r2SCAN+rVV10 gives Ag(111) + 1.2 F/nm² (adsorbed on the bare surface) (lateral cell area of 0.86 nm²) (remark: from a provisional projection) a mean F-Ag ICOHP (added F bonded to 3 Ag, in an fcc hollow) of -0.80 eV and a mean F-Ag bond order ICOBI (added F bonded to 3 Ag, in an fcc hollow) of 0.11.